BiSbSe3 (space group #31), 2D form, 2 layers | SG4 | electron effective mass m* 0.18 m₀